[DFT (PBEsol)] Mn migration along the Σ5 (310)[001] symmetric tilt grain boundary in fcc Rh (remark: the same calculation in r2SCAN missed its lab check): migration barrier of the pair of substitutional Mn and a vacancy on Rh sites (along [001]) = 0.80 eV, migration barrier of the pair of substitutional Mn and a vacancy on Rh sites (along [1-30]) = 0.99 eV, migration barrier of the Mn interstitial or interstitialcy (along [001]) = 0.76 eV, migration barrier of the Mn interstitial or interstitialcy (along [1-30]) = 0.95 eV